DFT results

Crystal  Symmetry  Case  expt.  Method  Remark  Surface energy [J/m2]
trigonal SrMg<sub>2</sub>As<sub>2</sub> (10-11)  P-3m1, No. 164  13.5 Å thin film  -  rSCAN  doubtful: it includes the strain energy of another functional's geometry  0.55
tetragonal MnAlSi (001)  P4/nmm, No. 129  5.7 Å thin film  -  r2SCAN  doubtful  1.59
tetragonal Ba<sub>2</sub>SnBi<sub>2</sub> (100)  P4/mbm, No. 127  8.4 Å thin film  -  PBEsol  doubtful: the reference from which the result counts may be unsound  0.48
orthorhombic Ti<sub>3</sub>W (001)  Cmcm, No. 63  8.8 Å thin film  -  r²SCAN+SOC  -  2.11
tetragonal Y<sub>6</sub>In<sub>3</sub>O<sub>2</sub> (101)  I4/mmm, No. 139  4.6 Å thin film  -  MS1  doubtful: it includes the strain energy of another functional's geometry  0.95
rhombohedral Sr<sub>2</sub>NiCu (11-20)  R3m, No. 160  6.2 Å thin film  -  WC  doubtful: it includes the strain energy of another functional's geometry  0.99
tetragonal Mo<sub>8</sub>Cr (100)  I4/mmm, No. 139  9.3 Å thin film  -  HSE06  doubtful: it includes the strain energy of another functional's geometry  3.51
Cd3Zn2SeTe4  R3m  (11-20) surface, 8.8 Å film  -  Stillinger-Weber (force field)  -  0.65
tetragonal TaAuAg (110)  P4/nmm, No. 129  8.1 Å thin film  -  r²SCAN+SOC  doubtful: it includes the strain energy of another functional's geometry  1.79
LiCeCu2P2  P-3m1  (11-20) surface, 4.0 Å film  -  PBEsol+SOC  -  1.18
rhombohedral KRuO<sub>3</sub> (10-11)  R-3m, No. 166  13.4 Å thin film  -  PBEsol  -  0.47
tetragonal AuCu<sub>4</sub> (110)  I4/m, No. 87  16.5 Å thin film  Cu0.8Au0.2 (alloy): mean surface energy 1.16 J/m² (1123 K)  PET-OMat-S (machine-learned potential)  -  1.53
tetragonal ordered Hf<sub>2.5</sub>Ti<sub>0.5</sub>Rh<sub>2</sub> (110)  P4/mmm, No. 123  9.2 Å thin film  -  PET-OMat-S (machine-learned potential)  -  1.38
RuAl2  I4/mmm  (101) surface, 14.6 Å film  -  LDA  doubtful: it includes the strain energy of another functional's geometry  2.54
tetragonal IrPt<sub>4</sub>Pd<sub>3</sub> (100)  I4/mmm, No. 139  3.9 Å thin film  -  HSE06  doubtful: it includes the strain energy of another functional's geometry  1.95
hexagonal Ti<sub>4</sub>C<sub>2</sub>PSe (11-20)  P-6m2, No. 187  6.4 Å thin film  -  r2SCAN  -  2.15
monoclinic BaSrCrO<sub>4</sub> (010)  P2<sub>1</sub>/m, No. 11  5.8 Å thin film  -  r²SCAN+rVV10  doubtful: it includes the strain energy of another functional's geometry  0.68
monoclinic CuGaOS (001)  P2<sub>1</sub>/c, No. 14  5.9 Å thin film  -  PET-OMat-S (machine-learned potential)  -  0.54
monoclinic Ag<sub>4</sub>ZnIn<sub>2</sub> (001)  C2/m, No. 12  14.6 Å thin film  -  LDA  doubtful: it includes the strain energy of another functional's geometry  0.78
tetragonal Zr<sub>2</sub>Ge (100)  I4/mmm, No. 139  7.8 Å thin film  -  optPBE-vdW  doubtful: it includes the strain energy of another functional's geometry  1.85
KBiTe2  R-3m  (11-20) surface, 4.5 Å film  -  TM  doubtful: it includes the strain energy of another functional's geometry  0.27
In3Ga2PSb4  Imm2  (100) surface, 6.6 Å film  -  HSE06  doubtful: it includes the strain energy of another functional's geometry  0.47
C11b Ti<sub>2</sub>Pd (101)  -  11.8 Å thin film  -  MACE-MPA-0 (machine-learned potential)  -  1.97
tetragonal YCo<sub>2</sub>Si<sub>2</sub> (100)  I4/mmm, No. 139  9.6 Å thin film  -  SCAN+rVV10  doubtful: it includes the strain energy of another functional's geometry  2.58